Simulation summary

With BLYP, we obtain for Pb3SrNb2O9 (P-3m1) a conduction-band effective mass of 0.51 mₑ.
With r²SCAN, we obtain for zinc-blende GaN (at 3 GPa) a conduction-band effective mass of 0.18 mₑ. In the lab, GaN (zincblende, F-43m) at ambient pressure shows an electron mass of 0.15 m_e (band edge).
Calculations on ordered Mg0.25Zn0.75S (Pmm2) (+2% biaxial strain in the (001) plane) with GGA-PBE yield a conduction-band effective mass of 0.19 mₑ.
Calculations on a 2D form of ZnPbCl6 with r²SCAN yield a conduction-band effective mass of 1.67 mₑ.
With GGA-PBEsol, we obtain for ScBi2GaO6 (R-3) (remark: doubtful) a conduction-band effective mass of 0.53 mₑ.
Calculations on ordered Mg0.4Zn0.6O (Imm2) (-1.5% biaxial strain in the (010) plane) with r²SCAN yield a conduction-band effective mass of 0.28 mₑ.
Calculations on ZrSi5N8 (I-4) with RPBE (remark: doubtful) yield a conduction-band effective mass of 1.09 mₑ.
With r²SCAN, we obtain for SnWO5 (Pm) (+2.25% biaxial strain in the (010) plane) (remark: doubtful) a conduction-band effective mass of 1.26 mₑ.
Calculations on CaHF (F-43m) with DFT-LDA (remark: doubtful) yield a conduction-band effective mass of 2.03 mₑ.
With DFT-LDA, we obtain for NaLiNb2O4 (P-3m1) a conduction-band effective mass of 1.18 mₑ.
Calculations on ScPb2SbO6 (P4/mmm) (+3.6% biaxial strain in the (100) plane) with r²SCAN yield a conduction-band effective mass of 0.32 mₑ.
Calculations on InAlSn2O6 (R3) (+1% biaxial strain in the (0001) plane) with GGA-PBEsol yield a conduction-band effective mass of 1.26 mₑ.
Calculations on ordered Ge0.5Si2.5N4 (I-4) (+1.5% biaxial strain in the (100) plane) with GGA-PBEsol yield a conduction-band effective mass of 0.75 mₑ.
Calculations on SnHfSiO6 (P2) (+1.5% uniaxial strain along [010]) with DFT-LDA yield a conduction-band effective mass of 0.77 mₑ.
With GGA-PBE, we obtain for K2HF (P4/mmm) (remark: doubtful) a conduction-band effective mass of 0.75 mₑ.
With GGA-PBEsol, we obtain for Ca3BN2Br3 (R32) a conduction-band effective mass of 0.38 mₑ.